First-principles data

With DFT-PBEsol, we obtain for B2Co2La (100) [I4/mmm] (7.1 Å thick layer) a WF of 3.93 eV.

With rev-vdW-DF2, we obtain for GePt2Si2 (100) [P2_1/m] (11.9 Å thick layer) a WF of 4.82 eV.

With WC, we obtain for Mo5Nb (010) [C2/m] (4.5 Å thick layer) a WF of 4.13 eV.

With DFT (LDA), we obtain for the (010) surface of TiCoAl4 [Amm2] (3.9 Å film) a WF of 4.11 eV.

Calculations on AuPt3Zn2 (110) [P4/mmm] (6.0 Å thick layer) with DFT (r2SCAN) yield a WF of 5.16 eV.

With r2SCAN+rVV10, we obtain for AlNi5 (10-10) [P-62m] (14.9 Å thick layer) a WF of 4.38 eV.

With DFT (LDA), we obtain for a (001) film of Nb2W (thickness ≈ 10 Å, Ta substituted for the outermost Nb) a WF of 4.31 eV.

With WC, we obtain for In3MgSr (100) [I-4m2] (9.3 Å thick layer) a WF of 3.28 eV.

With HSE12, we obtain for AsGaMg (001) [C2] (15.0 Å thick layer) a WF of 3.30 eV.

Calculations on C5Ta3V2 (100) [C2/m] (17.7 Å thick layer) with DFT-PBEsol yield a WF of 4.26 eV.

With vdW-DF-cx+U+SOC, we obtain for Ni2P2Tm (100) [I4/mmm] (3.8 Å thick layer) (remark: doubtful) a WF of 4.04 eV.

With DFT (r2SCAN), we obtain for CoFeNi2Pt4 (100) [I4/mmm] (5.7 Å thick layer) a WF of 5.15 eV.

Calculations on AsSn2Te (11-20) [R3m] (6.1 Å thick layer) with r2SCAN+rVV10 yield a WF of 4.77 eV.

Calculations on Ge3MoSiW (010) [Cm] (8.2 Å thick layer) with DFT (r2SCAN) yield a WF of 4.81 eV.

Calculations on a (100) film of Au2CoZn5 (thickness ≈ 8 Å, indices referred to the ordered cell, Pt substituted for the outermost Au) with SOGGA yield a WF of 4.53 eV.

With DFT (LDA), we obtain for the (001) surface of Ag2Cu3Al [P2/m] (13.1 Å film) a WF of 5.06 eV.

With DFT (r2SCAN), we obtain for a (10-10) film of MoSiV (thickness ≈ 12 Å, indices referred to the ordered cell, Zr substituted for the outermost V) a WF of 4.40 eV.

With DFT-PBEsol, we obtain for Pt3Rh (110) [P4/mmm] (5.8 Å thick layer) a WF of 5.61 eV.

Calculations on the (100) surface of In2BP3 [I-4m2] (5.6 Å film) with DFT-PBEsol (remark: doubtful) yield a WF of 4.94 eV.

With SOGGA, we obtain for Al2OY4 (100) [I4/mmm] (6.8 Å thick layer) a WF of 2.91 eV.

Calculations on AuCaGaIn (110) [C2/m] (8.2 Å thick layer) with r2SCAN+D4 yield a WF of 3.04 eV.

Calculations on Cr4Mo2V3 (10-10) [P-3m1] (14.4 Å thick layer) with DFT (r2SCAN) yield a WF of 3.99 eV.

Calculations on Nb4RuTa5 (110) [P4/mmm] (9.1 Å thick layer) with DFT (r2SCAN) yield a WF of 4.58 eV.

With optB88-vdW, we obtain for As3BiPd4 (010) [Imm2] (6.0 Å thick layer) a WF of 5.13 eV.

Calculations on Cu2V (10-10) [P6/mmm] (10.7 Å thick layer) with r2SCAN+rVV10 yield a WF of 5.21 eV.

Calculations on Mo4TaW2 (010) [Cm] (4.7 Å thick layer) with HSE12s yield a WF of 3.67 eV.

With DFT-PBEsol, we obtain for the (11-20) surface of Ru2PtNiAl4 [R-3m] (4.2 Å film) a WF of 4.89 eV.

With DFT (r2SCAN), we obtain for the (10-10) surface of V3Cr3Ge2 [R32] (3.8 Å film) a WF of 4.30 eV.

Calculations on the (11-20) surface of MoCo3Si5 [P3m1] (7.5 Å film) with MGGAC (remark: doubtful: the k-mesh, or the interpolation on it, may be too coarse) yield a WF of 4.98 eV.

With DFT-PBEsol, we obtain for FeLaSi2 (11-20) [R-3m] (3.9 Å thick layer) a WF of 3.72 eV.

With HISS, we obtain for CrMo3 (110) [P4/mmm] (8.7 Å thick layer) a WF of 4.75 eV.

With DFT-PBEsol, we obtain for full-Heusler Co2SiTi (110) (8.0 Å thick layer) a WF of 4.43 eV.